Simulation summary

gallium arsenide GaAs (space group F-43m), periodically ordered alloy containing 1 Cd_Ga per 8 Ga lattice sites, neutral Ga7CdAs8 cell of symmetry F-43m, in shear on (111) along [11-2], other stresses relaxed
functional: r2SCAN meta-GGA
d(Ga–As) of the most stretched bond at shear strain γ = 0%: 2.484 angstrom
d(Ga–As) of the most stretched bond at shear strain γ = 1.4%: 2.485 angstrom
d(Ga–As) of the most stretched bond at shear strain γ = 3.5%: 2.488 angstrom
d(Ga–As) of the most stretched bond at shear strain γ = 7%: 2.493 angstrom
d(Ga–As) of the most stretched bond at shear strain γ = 10.5%: 2.500 angstrom
d(Ga–As) of the most stretched bond at shear strain γ = 14%: 2.508 angstrom